Calculated properties

ZB gallium monoarsenide, carbon-on-arsenic substitution adjacent to an arsenic-site vacancy (C_As–V_As), net spin 0 μB at charge +2 and 1 μB at charge +1 / DD-r2SCAN (remark: one charge is never the lowest (negative U); other motions may carry the capture; such barriers missed their lab check, and real ones can be far lower) / Marcus capture barrier (electron capture at charge +2) 0.13 eV
rutile (titanium(IV) oxide), molybdenum-on-titanium substitution (Mo_Ti), net spin 2 μB at charge 0 and 3 μB at charge -1, in a metastable form at charge 0 / HISS (remark: the carrier changes its orbital on the way; depends on the cell's size; such barriers missed their lab check, and real ones can be far lower) / Marcus capture barrier (electron capture at charge 0) 0.00 eV
β-gallia (No. 12), gallium-site vacancy adjacent to the hydrogen interstitial (V_Ga–H_i), on the Ga site with 4 O neighbours at a mean 1.84 Å, net spin 1 μB at charge +1 and 2 μB at charge 0, in a metastable form at charge +1 / HSE (remark: may be a broken-symmetry spin state; one charge is never the lowest (negative U); the spin is unsure; the carrier's state changes on the way, so the curve is extrapolated; such barriers missed their lab check, and real ones can be far lower) / Marcus capture barrier (electron capture at charge +1) 0.86 eV
wurtzite aluminium nitride, aluminum-site vacancy adjacent to a nitrogen-site vacancy (V_Al–V_N), net spin 0 μB at charge +2 and 1 μB at charge +1 / DD-r2SCAN (remark: the spin is unsure; may be a broken-symmetry spin state; the carrier changes its orbital on the way; such barriers missed their lab check, and real ones can be far lower) / Marcus capture barrier (hole capture at charge +1) 0.28 eV
diamond cubic elemental silicon, tellurium on a lattice site adjacent to tellurium on a lattice site (Te_Si–Te_Si), net spin 0 μB at charge +2 and 1 μB at charge +1 / r²SCAN (remark: it has rearranged away from the named sites; depends on the cell's size; such barriers missed their lab check, and real ones can be far lower) / Marcus capture barrier (electron capture at charge +2) 0.62 eV / Marcus capture barrier (hole capture at charge +1) 1.76 eV
monoclinic zirconium oxide, selenium-on-oxygen substitution (Se_O), on the O site with 3 Zr neighbours at a mean 2.09 Å, net spin 1 μB at charge +1 and 0 μB at charge 0 / DD-r2SCAN (remark: it has rearranged away from the named sites; one charge is never the lowest (negative U); the host also self-traps holes; such barriers missed their lab check, and real ones can be far lower) / Marcus capture barrier (hole capture at charge 0) 0.32 eV
4H-carborundum, fluorine-on-carbon substitution adjacent to a carbon-site vacancy (F_C–V_C), on the quasi-cubic site of C and the quasi-cubic site of C, net spin 0 μB at charge +1 and 1 μB at charge 0, in a metastable form at charge +1 / DD-r2SCAN (remark: one vibration describes it poorly; such barriers missed their lab check, and real ones can be far lower) / Marcus capture barrier (hole capture at charge 0) 0.77 eV
indium gallium zinc oxide (InGaZnO4) (No. 10), tin-on-gallium substitution adjacent to an indium-site vacancy (Sn_Ga–V_In), with its cations ordered, on the In site with 6 O neighbours at a mean 2.19 Å, net spin 2 μB at charge +2 and 1 μB at charge +1 / DD-r2SCAN (remark: the same atoms are lower as another defect; such barriers missed their lab check, and real ones can be far lower) / Marcus capture barrier (electron capture at charge +2) 0.50 eV / Marcus capture barrier (hole capture at charge +1) 0.00 eV